DFT results

Calculations on rhombohedral LiCl₃ (space group #166) with PBEsol yield a formation energy of -0.94 eV per atom.

Calculations on cubic Sc₄Sb₃Se (space group #221) with r2SCAN+SOC yield a volume of 24.3 Å³ per atom.

With PET-OMAD-S (machine-learned potential), we obtain for RbRhSe2 (space group R3m) (remark: without LO-TO splitting) a highest zone-center phonon frequency of 230 cm⁻¹.

With r2SCAN, we obtain for rhombohedral SrPbSn₂O₆ (space group #146) (under uniaxial strain of -1.6% in the [0001] direction) a lowest optical phonon at the zone centre (negative if imaginary) of 92.43 cm⁻¹, a mean electronic relative permittivity of 4.312, a long-wavelength refractive index (mean over directions) of 2.076 and a birefringence (extraordinary less ordinary index) of -0.023.

Calculations on trigonal Cd₆S₅Se (space group #157) with Stillinger-Weber (force field) yield a volume of 25.3 Å³ per atom.

Calculations on K3Sc3Te5Se (space group Cm) with r2SCAN yield a volume of 31.5 Å³ per atom.

Calculations on Ba2ZrPdO6 (space group Fm-3m) with TPSSh yield a computed band gap of 2.21 eV.

Calculations on Hf3TiO8 (space group P-43m) with PBEsol yield a lowest optical phonon at the zone centre (negative if imaginary) of 102.0 cm⁻¹, a mean lattice thermal conductivity at 300 K of 3.840 W/(m K) and a mean lattice thermal conductivity at 300 K with a single isotope of each element of 3.845 W/(m K).

Calculations on NbVS3Te (space group P3m1) with optB88-vdW (remark: doubtful: it includes the strain energy of another functional's geometry) yield a formation energy of -1.03 eV per atom.

With PBEsol, we obtain for La3SbBiAs (space group C2/c) (at 0.5 GPa) a lowest optical phonon at the zone centre (negative if imaginary) of 62.50 cm⁻¹.

With SevenNet-l3i5 (machine-learned potential), we obtain for cubic MnIn₁₂ (space group #204) a volume of 25.6 Å³ per atom.

Calculations on ZrZnBi (space group I4/mmm) with HSE06 yield a volume of 22.8 Å³ per atom.